crystal  symmetry  functional  remark  magnetic moment [μB/atom]
Be5TiN4  R3m  DFT (r2SCAN)  -  0.00
InSe  P3m1  r2SCAN+rVV10  -  0.00
Ca3Al2Hf2SiO12  I41/acd  DFT (r2SCAN)  -  0.00
La2Cu6Ti7TaO24  R-3  DFT (r2SCAN)  the magnetic order is undecided  0.07
Ni7PtGa16S32  C2/m  r2SCAN+rVV10  -  0.00
Ni2ZnSi  Fm-3m  DFT (r2SCAN)  -  0.00
Sr2NdCu2O7  I4/mmm  DFT (r2SCAN)  4f moments left out  0.00
Cu2O  Pn-3m  r2SCAN+U  -  0.00
CeNi2Zn3  P6/mmm  DFT (r2SCAN)  -  0.00
Cd4Te2SeS  Pc  r2SCAN+rVV10  -  0.00
CaMgAsN3  Cc  hybrid DFT (HSE06)  -  0.00
Ti4Al2Bi  P4/nmm  DFT (PBEsol)  -  0.00